Simulation summary

With PBE0-D3(BJ), we obtain for gaseous Ba(NEtMe)2 a Ba-L bond length (L bound through N) of 2.411 angstrom, a partial charge on the central Ba from IAO population analysis of 1.91 e and a net Bader charge on the Ba center of 1.50 e.